DFT results

At the HSE06@PBE level, WSeTe (P-6m2) shows a calculated band gap of 1.16 eV.